Computed values

Calculations on F1 In1 S4 Sb2 [C2/m] with r2SCAN+rVV10 yield a hole density-of-states effective mass of 2.4 mₑ, an effective density of states at the valence band edge at 300 K of 9.3e+19 per cm³ and an energy spacing of the two uppermost valence bands of 0.10 eV. With r2SCAN+rVV10, we obtain for Te5 Zr1 [Cm] a hole density-of-states effective mass of 1.8 mₑ, an effective density of states at the valence band edge at 300 K of 6e+19 per cm³ and an energy spacing of the two uppermost valence bands of 0.21 eV. Calculations on H18 N6 S7 Sb4 Zn1 [P-1] with r2SCAN+rVV10 yield a hole density-of-states effective mass of 6.9 mₑ, an effective density of states at the valence band edge at 300 K of 4.5e+20 per cm³ and an energy spacing of the two uppermost valence bands of 0.01 eV. Calculations on Gd1 N1 O4 [Aem2] with r2SCAN+rVV10 yield a hole density-of-states effective mass of 3.5 mₑ, an effective density of states at the valence band edge at 300 K of 1.6e+20 per cm³ and a spacing between the uppermost valence band and the next one of like spin of 0.09 eV. With r2SCAN+rVV10, we obtain for Br3 Tl1 [C2/m] a hole density-of-states effective mass of 5.1 mₑ, an effective density of states at the valence band edge at 300 K of 2.9e+20 per cm³ and an energy spacing of the two uppermost valence bands of 0.00 eV. With r2SCAN+rVV10, we obtain for Cr1 Ge1 Na1 S3 [P2_1/m] a hole density-of-states effective mass of 1.9 mₑ, an effective density of states at the valence band edge at 300 K of 6.8e+19 per cm³ and a spacing between the uppermost valence band and the next one of like spin of 0.18 eV. With r2SCAN+U+rVV10, we obtain for Cr1 F2 Fe1 O2 [Pmm2] a hole density-of-states effective mass of 8.3 mₑ, an effective density of states at the valence band edge at 300 K of 6e+20 per cm³ and a spacing between the uppermost valence band and the next one of like spin of 0.15 eV. With r2SCAN+rVV10, we obtain for Ag1 H2 P1 Se2 [C2/m] a hole density-of-states effective mass of 1.8 mₑ, an effective density of states at the valence band edge at 300 K of 6e+19 per cm³ and an energy spacing of the two uppermost valence bands of 0.15 eV. Calculations on F8 Ge2 Si1 [C2/m] with r2SCAN+rVV10 yield a hole density-of-states effective mass of 7.0 mₑ, an effective density of states at the valence band edge at 300 K of 4.6e+20 per cm³ and an energy spacing of the two uppermost valence bands of 0.42 eV. Calculations on Ga1 Te1 [C2/m] with r2SCAN+rVV10 yield a hole density-of-states effective mass of 0.81 mₑ, an effective density of states at the valence band edge at 300 K of 1.8e+19 per cm³ and an energy spacing of the two uppermost valence bands of 1.20 eV. Calculations on C15H10KNO5 [P2_1] with r2SCAN+rVV10 yield a hole density-of-states effective mass of 6.7 mₑ, an effective density of states at the valence band edge at 300 K of 4.4e+20 per cm³ and an energy spacing of the two uppermost valence bands of 0.01 eV. Calculations on Na2C6O4Br2·4H2O [P-1] with r2SCAN+rVV10 yield a hole density-of-states effective mass of 7.8 mₑ, an effective density of states at the valence band edge at 300 K of 5.4e+20 per cm³ and an energy spacing of the two uppermost valence bands of 0.02 eV.